DFT results

We ran r²SCAN+rVV10//rev-vdW-DF2 on NH2 adsorbed on Ru(10-11) (remark: the same calculation in rev-vdW-DF2 missed its lab check) and found that its formation energy (reference species: NH3(g), H2(g)) is -1.08 eV. We ran ωB97M-V//ωB97X-D3(BJ) on gaseous Si(OCH3)3(CH2CHCH3) and found that its ground-state spin multiplicity (2S+1) is 2. We ran r²SCAN with HSE06 band edges on silicon incorporated on the oxygen sublattice (Si_O) in monoclinic HfO2 (space group P21/c) (on the 4e site with 3 Hf + 1 O neighbours at a mean 2.19 Å) and found that its 0–0 transition energy for electron capture starting from charge state +3 is 2.89 eV, its relaxation energy for electron capture in charge state +3 is 1.13 eV, its average phonon energy ⟨ħω⟩ for electron trapping at a defect of charge +3 is 47 meV, its lower bound on the Huang–Rhys factor S for electron capture in charge state +3 is 24.1, its classical electron capture barrier for charge state +3 is 0.68 eV and its spectral width of the emission at room temperature (e⁻ capture, initial q = +3) is 0.64 eV. We ran rev-vdW-DF2//r²SCAN+rVV10 on the removal of one surface atom as SnF4(g) on fluorinated rutile SnO2(110), with 4.7 terminal F and 4.7 bridging F per nm², after replacing 4.7 O per nm² by 2 F each (1.29 nm² cell) (remark: not checked against measurements; a rebuilt layer, which a real surface needn't reach; an upper bound; sensitive to the slab's thickness) and found that its energy required for removal at the least strongly held site found, any ligands being taken from the surface is 1.10 eV. We ran PBEsol on a pseudomorphic Nb film on Mo(110) (remark: the same calculation in r2SCAN+rVV10 missed its lab check on wetting) and found that its energy cost per film atom of growing monolayer 1 from strain-free bulk metal (negative when wetting is favoured) is -0.38 eV, its energy cost per atom of growing monolayer 2 from strain-free bulk metal is -0.06 eV, its energy cost per atom of growing monolayer 3 from strain-free bulk metal is 0.03 eV, its difference in surface energy between the 1 ML-covered and clean substrate, film atoms referenced to the bulk metal is -0.87 J/m² and its energy per atom for the first ML to go subsurface, under the outermost substrate layer is 0.17 eV. We ran ωB97M-V//ωB97X-D3(BJ) on the electron-induced heterolytic cleavage C6F14 → CF3CF2CF2CF2CF2CF2⁺ + F⁻ in the gas phase (parent molecule: perfluorohexane) (remark: not checked against measurements) and found that its 0 K thermochemical threshold energy is 10.79 eV. We ran PBEsol (partly with r²SCAN force constants) + T-matrix and Boltzmann transport on the fluorine interstitial (F_i) in C (space group Fd-3m) (neutral, 1 unpaired electron) (remark: the same calculation in r2SCAN missed its lab check; leaves out scattering by the defect's spin or reorientation; from a small supercell, whose images affect the defect strongly; rough, as an atom is too loosely held to be harmonic) and found that its number density of defects degrading the 300 K lattice thermal conductivity by 10% is 3.7e+18 per cm³ and its number density of defects degrading the 300 K lattice thermal conductivity by 50% is 4.7e+19 per cm³. We ran harmonic transition-state theory on RPBE//rev-vdW-DF2 on AlH3(N(CH3)3)* → AlH3* + N(CH3)3* on the Co(0001) surface (remark: it probably has a faster way to split; no saddle, and the path may rise further) and found that its log10(k1/s⁻¹), forward step, T = 200 °C is 0.3, its log10(k1/s⁻¹), forward step, T = 300 °C is 2.6, its log10(k1/s⁻¹), forward step, T = 400 °C is 4.2, its log10 of the backward rate constant in site⁻¹ s⁻¹ at 300 °C and unit coverages is 13.1 and its log10 of the fraction of gas-phase collisions with the surface that lead to reaction at 300 °C is -0.4. We ran PBE0-D3(BJ)//ωB97X-D3(BJ) on the gas-phase dissociative electron attachment e⁻ + Sr(C5Me5)2 → Sr(C5Me5)⁻ + C5Me5 (remark: not checked against measurements) and found that its 0 K thermochemical threshold energy is 2.54 eV. When the gas-phase reaction ZnMe(CH2tBu) → ZnMe + CH2tBu is calculated with a collision-limit estimate on ωB97M-V//PBE0-D3(BJ) (remark: not checked against measurements), the log10(k∞,max/s⁻¹) at 200 °C is -13.7, the log10(k∞,max/s⁻¹) at 300 °C is -8.0 and the log10(k∞,max/s⁻¹) at 400 °C is -3.9. We ran RPBE on rescaled rev-vdW-DF2 geometries on I substituted for one Mo atom 0.1 Å beneath the Mo/Si-terminated tetragonal MoSi2(110) surface (I relaxes off the site) (remark: the same calculation in rev-vdW-DF2 missed its lab check on pure metals; metastable, as the impurity lies lower away from the site) and found that its E_sub (I from HI(g) − ½H2(g), Mo to Mo(s)) is 0.87 eV and its ΔE_seg (this site minus the equivalent site at 4.6 Å depth) is -7.56 eV. We ran rev-vdW-DF2 on r²SCAN+rVV10 geometries on one Cu adatom on freestanding perfect h-BN monolayer with the in-plane lattice expanded by 4% biaxially (remark: not checked against measurements) and found that its barrier to cross the sheet from its landing position is 5.41 eV. When zincblende Al0.67Sc0.33N with 2.08% of the cations replaced by Ca and 2.08% of the anions by O (stress-free, one quasi-random Al31Sc16CaN47O cell) is calculated with r²SCAN+rVV10, the mean Al charge state from Bader partitioning, positive for electron loss is 2.48 e, the mean Sc charge state from Bader partitioning, positive for electron loss is 1.87 e, the mean Ca charge state from Bader partitioning, positive for electron loss is 1.43 e, the mean N charge state from Bader partitioning, positive for electron loss is -2.27 e and the mean O charge state from Bader partitioning, positive for electron loss is -1.54 e. We ran r²SCAN+rVV10 on adsorbed SiH2Cl2 on unpassivated Ge(100) with a p(2×2) buckled-dimer reconstruction (coverage 0.78 per nm², reacted: split into SiH2Cl (on Ge) and Cl (on Ge), 1 Si-Cl bond opened) (remark: this method missed its lab check; other products may be lower) and found that its reaction energy for chemisorption from the gas, with reaction at the surface (negative = exothermic) is -1.56 eV. When the reaction Mg* + 2 Cl* + 2 CH3CN(g) → Mg vacancy + MgCl2(CH3CN)2(g) at a top Mg atom (originally bonded to 5 Cl) on (10-14) MgCl2 (1.56 nm² cell) is calculated with RPBE//r²SCAN+rVV10 (remark: not checked against measurements), the energy change of the overall reaction per etched atom is 0.53 eV. We ran ωB97M-V//ωB97X-D3(BJ) on the gas-phase dissociation SeMe⁺ → Se + CH3⁺ (remark: not checked against measurements) and found that its ΔE of dissociation at 0 K is 3.58 eV. When an O vacancy near the interface between monoclinic HfO2(001) and amorphous SiO2, HfO2 on top (2.6 Å into the monoclinic HfO2 from interface 2, at a site bonded to 4 Hf) is calculated with TASK (remark: one site in one model; the same calculation in HSE06 missed its lab check), the trap energy above the monoclinic HfO2 valence band, +2/+1 transition is 3.73 eV and the trap energy above the monoclinic HfO2 valence band, +1/0 transition is 3.85 eV. When a Zn atom (bonded to 5 O; to 4 O without the defect; 2.46 Å from the defect) at an O vacancy holding two H (charge +2; as one H on metal and a hydroxyl; the missing O was bonded to 1 In and 3 Zn; nearest metals Zn at 1.9 Å, Zn at 2.2 Å, In at 2.3 Å, Zn at 2.8 Å and Zn at 3.1 Å) in non-crystalline In-Zn oxide of metal composition In:Zn = 1:5 is calculated with HSE06 on r²SCAN geometries (remark: such values missed their lab check; a learned potential made the glass), the ⁶⁷Zn C_Q is 16.0 MHz. We ran transition-state theory on rev-vdW-DF2//r²SCAN+rVV10 on the reaction aniline → C6H6N* + H* (by C-H scission, on the surface's metal atoms) on TiN(100) (clean surface) (1.16 nm² cell, gas at 10 Pa) (remark: this method missed its lab check on sticking probabilities; assumes that the H is carried off) and found that its common logarithm of the net per-site reaction rate in s⁻¹ at 150 °C, competition from other reactions ignored is -4.9, its common logarithm of the net per-site reaction rate in s⁻¹ at 250 °C, competition from other reactions ignored is -4.1, its common logarithm of the net per-site reaction rate in s⁻¹ at 350 °C, competition from other reactions ignored is -3.5 and its common logarithm of the net per-site reaction rate in s⁻¹ at 450 °C, competition from other reactions ignored is -3.1. When As on C's site in Si2CN4 (space group Aea2) is calculated with DD-RSH-CAM (remark: this charge state isn't settled), the nearest-neighbour As–N distance, charge state +1 is 1.70 Å, the Δr(As) from the lattice site, q = +1 is 1.19 Å, the nearest-neighbour As–N distance, charge state 0 is 1.65 Å, the Δr(As) from the lattice site, q = 0 is 0.68 Å, the nearest-neighbour As–N distance, charge state -1 is 1.69 Å and the Δr(As) from the lattice site, q = -1 is 0.78 Å. We ran LAK on r²SCAN geometries on an In atom (neighbours O at 2.05, 2.12, 2.16 and 2.24 Å; nearest metal Ga at 2.98 Å; 1.83 Å from the defect) with the most spin in its sphere at an O vacancy (charge +1; the missing O was bonded to 3 In; nearest metals In at 1.8 Å, In at 2.0 Å, In at 2.2 Å, Zn at 3.2 Å and Zn at 3.4 Å) in amorphous InGaZnO4 of low density (4.75 g/cm³) (remark: a learned potential made the glass; this form is never the stable one in HSE06) and found that its s-channel spin population in the atom's projector augmented-wave sphere is 0.082 electrons, its p-orbital spin population in the atom's PAW sphere is 0.085 electrons and its nd↑ − nd↓ in the atom's PAW sphere is 0.003 electrons. When gaseous SnMe(OH)3⁻ (doublet, anion of: trihydroxo(methyl)tin) is calculated with ωB97X-D3(BJ), the net atomic charge of tin in the Hirshfeld scheme is 0.34 e, the methyl ligand charge (Hirshfeld) is -0.23 e, the lowest Hirshfeld group charge among the hydroxyl ligands is -0.39 e, the maximum OH ligand charge (Hirshfeld) is -0.35 e, the Sn Hirshfeld spin population is 0.57 and the CH3 spin population (Hirshfeld) is 0.10. We ran CCSD(T)//ωB97X-D3(BJ) on dissociative electron capture by TaCl(NH2) in the gas phase giving TaCl + NH2⁻ (remark: not checked against measurements; a ground state's spin is unsure) and found that its 0 K thermochemical threshold energy is 3.84 eV. We ran ωB97M-V//ωB97X-D3(BJ) on the gas-phase reaction WF6 + SiH(NH2)3 → WHF5 + SiF(NH2)3 (second reactant: a molecular model of a hydride on nitride; surface modeled: silicon nitride) (remark: not checked against measurements) and found that its ΔHr(T = 298 K) is 1.3 kJ mol⁻¹, its reaction free energy ΔG at 100 °C and 1 bar is -12.0 kJ mol⁻¹, its reaction free energy ΔG at 200 °C and 1 bar is -15.1 kJ mol⁻¹, its reaction free energy ΔG at 300 °C and 1 bar is -18.1 kJ mol⁻¹ and its reaction free energy ΔG at 400 °C and 1 bar is -21.1 kJ mol⁻¹.